Calculated properties

With PBEsol, we obtain for Ni2CuAl (Pmmm) a compression modulus of 186 GPa.
Calculations on Hf3NbCN3 (Pm-3m) with PBEsol yield a compression modulus of 292 GPa.
Calculations on TiPdCuGa (F-43m) with PBEsol yield a compression modulus of 165 GPa.
With rVV10, we obtain for Hf2PSe2 (R-3m) a compression modulus of 51 GPa.
With PET-OMAD-S (machine-learned potential), we obtain for CdB2GeO6 (R-3) a compression modulus of 155 GPa.
Calculations on Cs2AlCl5 (P4/mmm) with PBEsol yield a compression modulus of 13 GPa.
Calculations on ordered CdSe0.8Te0.2 (R3m) with PBEsol yield a compression modulus of 49 GPa.
With MACE-MPA-0 (machine-learned potential), we obtain for NaAgCdSnS4 (I-4) a compression modulus of 40 GPa.